Computed values

r2SCAN+rVV10 run on ordered Mg0.25Cd0.75Te in No. 121 finished: gap slope with pressure = 86.1 meV/GPa, calculated gap slope with log volume = -3.58 eV, calculated least direct gap slope with log volume = -3.58 eV, hydrostatic bulk modulus = 41.6 GPa